First-principles data

Task: estimate the PBEsol on HSE06 geometries result for Si replacing P (Si_P) in zinc-blende indium(III) phosphide [F-43m] (charge 0, spin 1/2, about Cs symmetry, nucleus: P with 4 In at 2.56 to 2.57 Å, 4.2 Å from the atom with the most spin, mean of 2 alike) (remark: sensitive to the k-mesh; the isotropic part lacks core polarization; in a test radical the isotropic part was over 25% off the all-electron value).
Answer: isotropic component of the phosphorus-31 hyperfine tensor 15.1 MHz and b(³¹P) (A∥ = a + 2b) 16.2 MHz

Task: estimate the PBEsol on HSE06 geometries result for Mg on Si's site next to P on C's site in 4H-SiC [P63mc] (4H polytype, charge 0, spin 1/2, on the quasi-cubic site of C and the quasi-cubic site of Si, about Cs symmetry, nucleus: P with 3 Si at 2.13 to 2.15 Å and 1 Mg at 2.34 Å, part of the defect, 3.22 Å from the atom with the most spin) (remark: rough, as it's sensitive to the k-mesh; the isotropic part lacks core polarization; in a test radical the isotropic part was over 25% off the all-electron value).
Answer: isotropic component of the phosphorus-31 hyperfine tensor 12.9 MHz and b(³¹P) (A∥ = a + 2b) 9.38 MHz